First-principles data

* HfO<sub>6</sub>Sr<sub>2</sub>Ti (P4/mmm), at 6 GPa: SevenNet-l3i5 (machine-learned potential) atomic volume 12.8 Å3/atom